{"formula": "NiAs-type TiSe", "sg": "P63/mmc", "case": "+2% biaxial strain in the (11-20) plane", "xc": "PET-MAD-S 1.6 (machine-learned potential)", "energy difference ΔE with respect to the unstrained lattice [meV per atom]": 9.797, "average in-plane normal stress (+ tensile, − compressive) [GPa]": 4.502}
{"formula": "Li2GeMoN4", "sg": "I-4", "case": "+2% biaxial strain in the (001) plane", "xc": "PBEsol", "energy difference ΔE with respect to the unstrained lattice [meV per atom]": 2.827, "average in-plane normal stress (+ tensile, − compressive) [GPa]": 1.878}
{"formula": "B4P3Sb", "sg": "No. 38", "case": "+1.5% axial strain in the [100] direction", "xc": "PBEsol", "energy difference ΔE with respect to the unstrained lattice [meV per atom]": 2.788, "longitudinal stress in uniaxial tension (+) or compression (−) [GPa]": 4.552}
{"formula": "In4N2PAs", "sg": "I-4", "case": "+3% biaxial strain in the (001) plane", "xc": "r2SCAN+rVV10", "energy difference ΔE with respect to the unstrained lattice [meV per atom]": 10.44, "average in-plane normal stress (+ tensile, − compressive) [GPa]": 2.662}
{"formula": "hexagonal ZnTe", "sg": "No. 186", "case": "applied [11-20]–[0001] shear of +2.4%", "xc": "Stillinger-Weber (force field)", "energy difference ΔE with respect to the unstrained lattice [meV per atom]": 0.946, "σ_shear [GPa]": 0.447}
{"formula": "Na2ThP2", "sg": "No. 164", "case": "+4.5% strain along the [0001] axis, no transverse cell relaxation", "xc": "PBEsol", "energy difference ΔE with respect to the unstrained lattice [meV per atom]": 7.555, "longitudinal stress in uniaxial tension (+) or compression (−) [GPa]": 1.989}
{"formula": "InAlAsSb", "sg": "No. 25", "case": "biaxially strained by -3.6% in the (100) plane", "xc": "PBEsol", "energy difference ΔE with respect to the unstrained lattice [meV per atom]": 25.75, "average in-plane normal stress (+ tensile, − compressive) [GPa]": -3.960}
{"formula": "chalcopyrite CdSnSb2", "case": "biaxially strained by -2.4% in the (100) plane", "xc": "PET-MAD-S 1.6+D3(BJ) (machine-learned potential)", "energy difference ΔE with respect to the unstrained lattice [meV per atom]": 6.874, "average in-plane normal stress (+ tensile, − compressive) [GPa]": -1.354}
{"formula": "orthorhombic LaTaO4", "case": "biaxially strained by -3% in the (100) plane", "xc": "PBEsol", "energy difference ΔE with respect to the unstrained lattice [meV per atom]": 16.84, "average in-plane normal stress (+ tensile, − compressive) [GPa]": -6.894}
{"formula": "ScSnSbTe4", "sg": "No. 160", "case": "+2% strain along the [0001] axis, no transverse cell relaxation", "xc": "optB88-vdW", "energy difference ΔE with respect to the unstrained lattice [meV per atom]": 1.882, "longitudinal stress in uniaxial tension (+) or compression (−) [GPa]": 0.904}
{"formula": "CuF3", "sg": "P6322", "case": "-2% biaxial strain in the (10-10) plane", "xc": "PBEsol", "energy difference ΔE with respect to the unstrained lattice [meV per atom]": 4.013, "average in-plane normal stress (+ tensile, − compressive) [GPa]": -3.006}
{"formula": "orthorhombic LaGaO3", "case": "applied [100]–[010] shear of +1.2%", "xc": "PET-MAD-S 1.6 (machine-learned potential)", "energy difference ΔE with respect to the unstrained lattice [meV per atom]": 0.487, "σ_shear [GPa]": 1.074}
{"formula": "InSbSe3", "sg": "No. 36", "case": "+1.5% axial strain in the [100] direction", "xc": "LDA", "energy difference ΔE with respect to the unstrained lattice [meV per atom]": 1.240, "longitudinal stress in uniaxial tension (+) or compression (−) [GPa]": 1.029}
{"formula": "magnesite (MgCO3)", "sg": "R-3c", "case": "-4.5% uniaxial strain along [1-100], other dimensions held", "xc": "PET-OMat-S+D3(BJ) (machine-learned potential)", "energy difference ΔE with respect to the unstrained lattice [meV per atom]": 16.96, "longitudinal stress in uniaxial tension (+) or compression (−) [GPa]": -13.28}
{"formula": "wurtzite AlN", "case": "-0.5% axial strain in the [0001] direction", "xc": "LDA", "energy difference ΔE with respect to the unstrained lattice [meV per atom]": 0.259, "longitudinal stress in uniaxial tension (+) or compression (−) [GPa]": -1.638}
{"formula": "Au2Cu2SnSb", "sg": "I4mm", "case": "+2% biaxial strain in the (001) plane", "xc": "MACE-MPA-0 (machine-learned potential)", "energy difference ΔE with respect to the unstrained lattice [meV per atom]": 3.407, "average in-plane normal stress (+ tensile, − compressive) [GPa]": 1.395}
{"formula": "laitakarite (Bi4Se3)", "sg": "R-3m", "case": "-3% uniaxial strain along [1-100]", "xc": "SCAN+rVV10", "energy difference ΔE with respect to the unstrained lattice [meV per atom]": 3.705, "longitudinal stress in uniaxial tension (+) or compression (−) [GPa]": -1.205}
{"formula": "PbAt2", "sg": "P63mc", "case": "+2.4% uniaxial strain along [11-20], other dimensions held", "xc": "LDA", "energy difference ΔE with respect to the unstrained lattice [meV per atom]": 2.160, "longitudinal stress in uniaxial tension (+) or compression (−) [GPa]": 0.678}
{"formula": "Cd4MgS4Se", "sg": "R3m", "case": "+1.6% biaxial strain in the (11-20) plane", "xc": "PET-OMAD-S (machine-learned potential)", "energy difference ΔE with respect to the unstrained lattice [meV per atom]": 3.401, "average in-plane normal stress (+ tensile, − compressive) [GPa]": 1.358}
{"formula": "B5PAsSb3", "sg": "R3m", "case": "+1.5% biaxial strain in the (10-10) plane", "xc": "CHGNet 0.3.0 (machine-learned potential)", "energy difference ΔE with respect to the unstrained lattice [meV per atom]": 3.401, "average in-plane normal stress (+ tensile, − compressive) [GPa]": 2.518}
{"formula": "Sn4SSe3", "sg": "No. 166", "case": "-1.2% axial strain in the [1-100] direction", "xc": "HSE06", "energy difference ΔE with respect to the unstrained lattice [meV per atom]": 0.746, "longitudinal stress in uniaxial tension (+) or compression (−) [GPa]": -0.755}
{"formula": "NiAs-type MgSe", "case": "biaxially strained by -1.5% in the (0001) plane", "xc": "MS0", "energy difference ΔE with respect to the unstrained lattice [meV per atom]": 4.839, "average in-plane normal stress (+ tensile, − compressive) [GPa]": -2.485}
{"formula": "wurtzite CdTe", "sg": "No. 186", "case": "biaxially strained by +2% in the (11-20) plane", "xc": "PBEsol", "energy difference ΔE with respect to the unstrained lattice [meV per atom]": 5.346, "average in-plane normal stress (+ tensile, − compressive) [GPa]": 1.260}
{"formula": "GaCl", "sg": "No. 63", "case": "-0.8% axial strain in the [001] direction", "xc": "rVV10", "energy difference ΔE with respect to the unstrained lattice [meV per atom]": 0.262, "longitudinal stress in uniaxial tension (+) or compression (−) [GPa]": -0.424}